Computed values

GGA-PBEsol predicts that a neutral fluorine vacancy (V<sub>F</sub>) (site 1 of 2) in ferruccite (NaBF<sub>4</sub>) (Cmcm, #63) (36 atoms/cell) has a total spin moment m<sub>s</sub> of the cell of 1 μ_B and a largest atomic spin magnetic moment of 0.130 μ_B.
LAK predicts that a neutral phosphorus vacancy (V<sub>P</sub>) (site 4 of 7) in In<sub>2</sub>Ga<sub>4</sub>AlP<sub>7</sub> (Imm2, #44) (28 atoms/cell) (remark: doubtful) has a total spin moment m<sub>s</sub> of the cell of 0.500 μ_B and a largest atomic spin magnetic moment of 0.038 μ_B.
PBEsol+D3(BJ) predicts that a neutral gallium vacancy (V<sub>Ga</sub>) in In<sub>3</sub>GaN<sub>4</sub> (Pm, #6) (32 atoms/cell) has a total spin moment m<sub>s</sub> of the cell of 3 μ_B and a largest atomic spin magnetic moment of 0.434 μ_B.
GGA-PBEsol predicts that a neutral Co vacancy (4-fold site) in Co3O4 (Fd-3m) (28-atom cell) (remark: not the ground state) has a total spin moment m<sub>s</sub> of the cell of 11 μ_B and a largest atomic spin magnetic moment of 2.410 μ_B.
GGA-PBEsol predicts that Fe substituting for Sn (next to 4 S and 2 Se) in Sn2S3Se (Imm2) (1 in 8) has a total spin moment m<sub>s</sub> of the cell of 1.998 μ_B and a largest atomic spin magnetic moment of 1.723 μ_B.
GGA-PBEsol predicts that N substituting for O (next to 1 Mg and 3 Zn) in MgZnO2 (P3m1) (8.33% N) (remark: doubtful: the moment doesn't fit the electron count, so bands are partly filled on this k-mesh) has a total spin moment m<sub>s</sub> of the cell of 0.757 μ_B and a largest atomic spin magnetic moment of 0.309 μ_B.
GGA-PBEsol gives bismuth substituting for tellurium (Bi<sub>Te</sub>) in Cd<sub>2</sub>SeTe (Pmn2<sub>1</sub>, #31) (12.5% Bi doping) (remark: doubtful: the moment doesn't fit the electron count, so bands are partly filled on this k-mesh) a total spin moment m<sub>s</sub> of the cell of 0.630 μ_B and a largest atomic spin magnetic moment of 0.142 μ_B.
r²SCAN predicts that a neutral niobium vacancy (V<sub>Nb</sub>) in Na<sub>2</sub>TaNbO<sub>6</sub> (R3, #146) (40 atoms/cell) has a total spin moment m<sub>s</sub> of the cell of 5 μ_B and a largest atomic spin magnetic moment of 0.778 μ_B.
DFT-LDA predicts that aluminum substituting for germanium (Al<sub>Ge</sub>) in GeSi<sub>5</sub>N<sub>8</sub> (R-3m, #166) (site fraction 1/4) (remark: doubtful) has a total spin moment m<sub>s</sub> of the cell of 0.000 μ_B and a largest atomic spin magnetic moment of 0.000 μ_B.
r²SCAN gives tantalum substituting for zirconium (Ta<sub>Zr</sub>) in monoclinic ZrO<sub>2</sub> (P2<sub>1</sub>/c, #14) (25% Ta doping) a total spin moment m<sub>s</sub> of the cell of 0.951 μ_B and a largest atomic spin magnetic moment of 0.250 μ_B.
DFT-LDA gives silver substituting for zinc (Ag<sub>Zn</sub>) in zinc blende ZnS (25% Ag doping) (remark: doubtful) a total spin moment m<sub>s</sub> of the cell of 0.304 μ_B and a largest atomic spin magnetic moment of 0.069 μ_B.
TPSS predicts that tellurium substituting for bromine (Te<sub>Br</sub>) in KBr (R-3m, #166) (-2.4% biaxial strain in the (111) plane, 1/16 doping) has a total spin moment m<sub>s</sub> of the cell of 1 μ_B and a largest atomic spin magnetic moment of 0.421 μ_B.
HSE predicts that antimony substituting for molybdenum (Sb<sub>Mo</sub>) in WMoS<sub>4</sub> (P-6m2, #187) (25% Sb doping, +2.25% biaxial strain in the (0001) plane) (remark: doubtful) has a total spin moment m<sub>s</sub> of the cell of 0.500 μ_B and a largest atomic spin magnetic moment of 0.119 μ_B.
GGA-PBE gives carbon substituting for nitrogen (C<sub>N</sub>) (next to 2 Sc and 4 Y) in YScN<sub>2</sub> (C2/m, #12) (6.25% C doping) (remark: doubtful) a total spin moment m<sub>s</sub> of the cell of 0.450 μ_B and a largest atomic spin magnetic moment of 0.251 μ_B.
PBE+D3 gives Zn substituting for B in w-BN (P63mc) (1 in 18) (remark: doubtful) a total spin moment m<sub>s</sub> of the cell of 0.393 μ_B and a largest atomic spin magnetic moment of 0.056 μ_B.
DFT-LDA predicts that bromine substituting for sulfur (Br<sub>S</sub>) (site 2 of 2) in In<sub>2</sub>SeS (R3m, #160) (site fraction 1/8) (remark: doubtful: the moment doesn't fit the electron count, so bands are partly filled on this k-mesh) has a total spin moment m<sub>s</sub> of the cell of 0.556 μ_B and a largest atomic spin magnetic moment of 0.074 μ_B.
HSE03 predicts that a neutral phosphorus vacancy (V<sub>P</sub>) in Y<sub>2</sub>PF<sub>3</sub> (Cmmm, #65) (24 atoms/cell) (remark: doubtful: a missing or small moment may come from starting with too little spin, or none) has a total spin moment m<sub>s</sub> of the cell of 0.018 μ_B and a largest atomic spin magnetic moment of 0.003 μ_B.
r²SCAN gives Zn substituting for In in a sheet of InGaSe2 (1 in 9) (remark: doubtful) a total spin moment m<sub>s</sub> of the cell of 1 μ_B.
AM05 gives Mn substituting for Ag in LiAgGa2Te4 (I-4) (1 in 4) a total spin moment m<sub>s</sub> of the cell of 4.076 μ_B and a largest atomic spin magnetic moment of 4.062 μ_B.
HSE predicts that Si substituting for P (site 5 of 6) in In2GaP3 (P3m1) (16.7% Si) (remark: doubtful) has a total spin moment m<sub>s</sub> of the cell of 0.010 μ_B and a largest atomic spin magnetic moment of 0.003 μ_B.
GGA-PBE predicts that a neutral germanium vacancy (V<sub>Ge</sub>) (site 2 of 2) in HfZrGe<sub>2</sub>O<sub>8</sub> (I-4, #82) (24 atoms/cell) has a total spin moment m<sub>s</sub> of the cell of 4 μ_B.
r²SCAN gives a neutral silicon vacancy (V<sub>Si</sub>) (site 2 of 2) in HfSi<sub>5</sub>N<sub>8</sub> (I-4, #82) (28 atoms/cell) (remark: doubtful: the cell, or its vacuum, may be too small for this result) a total spin moment m<sub>s</sub> of the cell of 2 μ_B and a largest atomic spin magnetic moment of 0.506 μ_B.
GGA-PBEsol predicts that N substituting for O (next to 1 W) in WMoO6 (P4/nmm) (1 in 24) has a total spin moment m<sub>s</sub> of the cell of 1 μ_B and a largest atomic spin magnetic moment of 0.421 μ_B.
GGA-PBEsol gives a neutral N vacancy (next to 3 Al and 1 Sc) in ScAlN2 (Pmn21) (32-atom cell) (remark: doubtful: the moment doesn't fit the electron count, so bands are partly filled on this k-mesh) a total spin moment m<sub>s</sub> of the cell of 0.851 μ_B and a largest atomic spin magnetic moment of 0.154 μ_B.
GGA-PBE predicts that lead substituting for sodium (Pb<sub>Na</sub>) in elpasolite K<sub>2</sub>NaAlF<sub>6</sub> (site fraction 1/4) has a total spin moment m<sub>s</sub> of the cell of 1 μ_B and a largest atomic spin magnetic moment of 0.106 μ_B.
DFT-LDA gives a neutral Al interstitial in GaAl3B2N6 (Cm) (36-atom cell) (remark: doubtful: the moment doesn't fit the electron count, so bands are partly filled on this k-mesh) a total spin moment m<sub>s</sub> of the cell of 0.870 μ_B and a largest atomic spin magnetic moment of 0.233 μ_B.
GGA-PBEsol gives a neutral oxygen vacancy (V<sub>O</sub>) (site 3 of 6) in K<sub>3</sub>TaNb<sub>2</sub>O<sub>9</sub> (P4mm, #99) (30 atoms/cell) (remark: doubtful: the moment doesn't fit the electron count, so bands are partly filled on this k-mesh) a total spin moment m<sub>s</sub> of the cell of 0.865 μ_B and a largest atomic spin magnetic moment of 0.126 μ_B.
r²SCAN gives a neutral boron-on-phosphorus antisite (B<sub>P</sub>) in B<sub>6</sub>P (R-3m, #166) (28 atoms/cell) (remark: doubtful: the moment doesn't fit the electron count, so bands are partly filled on this k-mesh) a total spin moment m<sub>s</sub> of the cell of 1.151 μ_B and a largest atomic spin magnetic moment of 0.193 μ_B.
GGA-PBE gives manganese substituting for cadmium (Mn<sub>Cd</sub>) in CdS (I-4m2, #119) (25% Mn doping, +2% biaxial strain in the (001) plane) a total spin moment m<sub>s</sub> of the cell of 5 μ_B and a largest atomic spin magnetic moment of 4.097 μ_B.
GGA-PBE gives a neutral aluminum vacancy (V<sub>Al</sub>) (site 1 of 2) in In<sub>3</sub>Al<sub>2</sub>P<sub>5</sub> (Cm, #8) (30 atoms/cell) (remark: doubtful: the moment doesn't fit the electron count, so bands are partly filled on this k-mesh) a total spin moment m<sub>s</sub> of the cell of 1.297 μ_B and a largest atomic spin magnetic moment of 0.204 μ_B.
GGA-PBEsol gives chlorine substituting for oxygen (Cl<sub>O</sub>) (site 3 of 3) in Ta<sub>2</sub>O<sub>5</sub> (Cmmm, #65) (+1.5% biaxial strain in the (001) plane, 1/20 doping) (remark: doubtful) a total spin moment m<sub>s</sub> of the cell of 0.005 μ_B and a largest atomic spin magnetic moment of 0.001 μ_B.
PBE+D3(BJ) gives a neutral magnesium vacancy (V<sub>Mg</sub>) in Mg<sub>3</sub>CdO<sub>4</sub> (Pm-3m, #221) (32 atoms/cell) a total spin moment m<sub>s</sub> of the cell of 0.065 μ_B and a largest atomic spin magnetic moment of 0.005 μ_B.